Within DFT (PBEsol), HfO4Si (P2_1) is found to have a ⟨d⟩ from the Si site to its 7 NNs of 2.064 angstrom.

O4SiZr (P2_1) was studied in DFT (PBE), where its ⟨d⟩ from the Si site to its 7 NNs equals 2.095 angstrom.